At the HSE06 level, an N vacancy with added F near the HfO2/GaN(0001) interface (1.5 Å deep in GaN, interface 1, Ga-face (0001) GaN/HfO2) (remark: one site in one model; shallow levels aren't counted; includes a wider rearrangement of the stack; its depth differs with its charge) shows a stable charge with the Fermi level at the VBM of GaN of 2 e and a stable charge with the Fermi level at the CBM of GaN of 0.00 e.
At the TASK level, a Ga dangling bond with N_3 back-bonding and an added H, near the Si3N4/GaN interface on the polar faces (0.6 Å deep in GaN, interface 1, Ga-face (0001) GaN/Si3N4) (remark: one site in one model; shallow levels aren't counted; a lower structure may be missing; the passivant doesn't stay bonded at the defect; a form with H as a separate proton is probably lower; the defect moves or rebonds away from this site) shows a stable charge with the Fermi level at the VBM of GaN of 0.00 e and a stable charge with the Fermi level at the CBM of GaN of -2 e.
At the HSE06 level, a vacancy on the Ga site near the interface of SiO2 on both polar surfaces of GaN (6.0 Å into GaN from interface 1, Ga-face GaN (0001) / SiO2, 4-fold N coordination) (remark: one site in one model; shallow levels aren't counted; the defect moves or rebonds away from this site) shows a stable charge with the Fermi level at the VBM of GaN of 4 e and a stable charge with the Fermi level at the CBM of GaN of -3 e.